Calculated properties

compound, system, functional, result
H-terminated Si(001)-(2×1), "reaction H* + H* → H2(g) (recombinative desorption) at neighbouring atoms of two dimers in one row (Si-H and Si-H), 2.36 nm² cell", r²SCAN+rVV10, zero-point correction to the activation barrier -0.10 eV; zero-point correction to the reaction energy (to the separated products) -0.16 eV
α-quartz SiO2(0001) with 9.7 geminal silanols per nm², "etch step (*O)Si(OH)3 + H2O(g) + H2O(g) → *OH + H2O(g) + Si(OH)4(g) (H2O breaking the last Si-O back bond, with a second H2O as the proton's relay; once the site has reacted with 1 H2O), 1.44 nm² cell", r²SCAN+rVV10, zero-point correction to the activation barrier (from the adsorbed state) -0.04 eV; zero-point correction to the transition-state energy (relative to the separated reactants) 0.18 eV; zero-point correction to the co-adsorption energy of both molecules before reaction 0.22 eV; zero-point correction to the reaction energy (from the separated reactants to the separated products) 0.01 eV